At the r²SCAN level, Y2SbO2 [I4/mmm] shows a K0 of 80 GPa.